Computed values

hydroxylated m-HfO2(001) at a bridging OH coverage of 7.6 nm⁻², N atom (in C9H24HfN3; bonded to 2 C and Hf, and to Hf of the surface) of the adsorbed product of the step O-H* + Hf(NEtMe)4 → O-Hf(NEtMe)3* + HNEtMe, surface concentration Γ = 0.95 nm⁻² / HSE06 ΔSCF on r2SCAN+rVV10 geometries (remark: not checked against measurements; the product may have lower forms) / N 1s BE shift with respect to N attached to 2 C and one Hf in gas-phase tetrakis(ethylmethylamino)hafnium: 0.05 eV
amorphous SiO2 surface with F at an areal density of 4.1 atoms/nm², N atom (bonded to 2 C and Hf; N-C 1.45 to 1.46 Å, N-Hf 2.09 Å) of intact adsorbed HfCp(NMe2)3, surface concentration Γ = 0.69 nm⁻² / HSE06 ΔSCF on r2SCAN+rVV10 geometries (remark: not checked against measurements; one small patch, and a learned potential made the glass; the surface is metastable, as it has a lower form) / nitrogen 1s core-electron binding-energy shift relative to N bonded to 2 C and Hf in gaseous HfCp(NMe2)3, averaged over 3 such atoms: 0.48 eV
wurtzite AlN (P63mc), Sc on Al's site next to Zr on Al's site, charge +1, atom: N with 2 Al at 1.88 to 1.89 Å, 1 Zr at 2.03 Å and 1 Sc at 2.10 Å, 2.0 Å from the defect / HSE06 ΔSCF on r2SCAN geometries (remark: such values missed their lab check) / change in nitrogen 1s binding energy from its perfect-crystal value: 0.41 eV
a-Si3N4 with 4.3 NH2 sites and 4.3 NH sites per nm² of surface, N atom (in a molecule with no bond to the surface; bonded to H and 2 Si) of intact adsorbed SiMe3(NHSiMe3), surface concentration Γ = 0.86 nm⁻² / PBEsol ΔSCF on r2SCAN+rVV10 geometries (remark: not checked against measurements; one small patch, and a learned potential made the glass; the surface is metastable, as it has a lower form) / N 1s core-electron binding-energy shift relative to N with H and 2 Si neighbours in gas-phase SiMe3(NHSiMe3): -1.69 eV
hydroxylated α-Al2O3(0001), with 15.3 bridging OH per nm², N atom (in a molecule with no bond to the surface; bonded to 2 C and Ta; N-C 1.45 Å, N-Ta 1.98 Å) of intact adsorbed Ta(NMe2)5, coverage 0.73 per nm² / HSE06 ΔSCF on r2SCAN+rVV10 geometries (remark: not checked against measurements) / core-level N 1s binding-energy shift (relative to N bonded to 2 C and Ta in gaseous Ta(NMe2)5, 1.45, 1.45 and 1.98 Å from its heavy neighbours): -0.59 eV
Si(100)-(2×1), with one OH and one H on each dimer, and every OH on the same side of the row, N atom (in C6H19AlN3; bonded to 2 C and Al) of reacted Al(NMe2)3 (turned into C6H19AlN3 (with H from the slab, on O)), coverage 0.85 per nm² / r2SCAN ΔSCF on r2SCAN+rVV10 geometries (remark: not checked against measurements; the surface is metastable, as it has a lower form; other products may be lower) / N 1s core-electron binding energy shift (ΔCEBE) from N bonded to 2 C and Al in an isolated Al(NMe2)3 molecule: -0.90 eV / initial-state part of the N 1s shift (relative to N bonded to 2 C and Al in gaseous Al(NMe2)3): 0.11 eV / final-state (screening) part of the N 1s shift (relative to N bonded to 2 C and Al in gaseous Al(NMe2)3): -1.01 eV